Calculated properties

r2SCAN run on Ga3Te2Se2 [C2/m] finished: DOS within ~0.2 eV of E_F = 0.214 states/eV per atom, isotropic shear modulus μ (Hill approximation) = 22.05 GPa, Hill-averaged Young's modulus = 56.93 GPa, Poisson's ratio (Hill) = 0.291, longitudinal wave velocity of the polycrystalline aggregate = 3.504 km/s, polycrystalline shear wave velocity = 1.902 km/s
r2SCAN run on In5Pd4Co [P4/mmm] finished: DOS within ~0.2 eV of E_F = 0.342 states/eV per atom, spin polarisation of the electronic states near the Fermi level = -14.82 %, largest single-site spin moment (m_max) = 1.228 Bohr magnetons
r2SCAN run on Ni4PdPtFe2 [P4/mmm] finished: DOS within ~0.2 eV of E_F = 0.565 states/eV per atom, spin polarisation of the electronic states near the Fermi level = -54.21 %, largest single-site spin moment (m_max) = 3.382 Bohr magnetons, μ_orb of the most magnetic element = 0.067 Bohr magnetons
vdW-DF-cx run on B19 PdTi [Pmma], -3.6% uniaxial deformation along [100], cell otherwise fixed finished: DOS within ~0.2 eV of E_F = 1.175 states/eV per atom, average v_F = 2.873 10⁵ m/s
r2SCAN run on Cd2Ag5 [P-1] finished: DOS within ~0.2 eV of E_F = 0.281 states/eV per atom
WC run on ZnIn2GeO6 [P4/mmm] finished: DOS within ~0.2 eV of E_F = 0.183 states/eV per atom
r2SCAN run on Ga5NiU [P4/mmm] (remark: not the ground state) finished: DOS within ~0.2 eV of E_F = 0.567 states/eV per atom, spin polarisation of the electronic states near the Fermi level = 21.25 %, largest single-site spin moment (m_max) = 2.168 Bohr magnetons
BLYP run on Al3Co4 [I4/mmm] finished: DOS within ~0.2 eV of E_F = 1.020 states/eV per atom, spin polarisation of the electronic states near the Fermi level = -54.90 %, largest single-site spin moment (m_max) = 1.214 Bohr magnetons
r2SCAN run on Ga2CoFeV2Mo2 [P-4m2], with the lattice vectors of Mo2Mn2FeCoGa2 (remark: doubtful) finished: DOS within ~0.2 eV of E_F = 0.643 states/eV per atom, spin polarisation of the electronic states near the Fermi level = -50.82 %, largest single-site spin moment (m_max) = 1.892 Bohr magnetons
LDA run on Ag5Pt3 [Cmmm] finished: DOS within ~0.2 eV of E_F = 0.479 states/eV per atom
PBEsol run on MoWY2Ge2C [Cm], with the lattice vectors of Y2WMoSi2C finished: DOS within ~0.2 eV of E_F = 0.252 states/eV per atom
TPSS run on Pb2Ru3VNb [R3m] finished: DOS within ~0.2 eV of E_F = 0.101 states/eV per atom
LDA run on ordered Ge0.5Sn0.5TiC [I-4m2], with the lattice vectors of GeSi2C2Sn finished: DOS within ~0.2 eV of E_F = 0.357 states/eV per atom
PBEsol run on NbAu4 [I4/mmm] finished: DOS within ~0.2 eV of E_F = 0.484 states/eV per atom
PBEsol run on InFe6Sb [P4/mmm] finished: DOS within ~0.2 eV of E_F = 0.914 states/eV per atom, spin polarisation of the electronic states near the Fermi level = -42.58 %, largest single-site spin moment (m_max) = 2.360 Bohr magnetons
LDA run on Ir3MoSi5 [P3m1] finished: DOS within ~0.2 eV of E_F = 0.189 states/eV per atom